Bi3 In1 O12 Sb4 (#1) / r²SCAN+D4 (remark: doubtful: it includes the strain energy of another functional's geometry) / energy relative to the composition-weighted average of BiSbO3 and InSbO3 in their Pna21 forms 13.14 meV per atom
Bi1 In1 O6 Sb2 (#7) / r²SCAN+D4 (remark: doubtful: it includes the strain energy of another functional's geometry) / energy relative to the composition-weighted average of BiSbO3 and InSbO3 in their Pna21 forms 25.75 meV per atom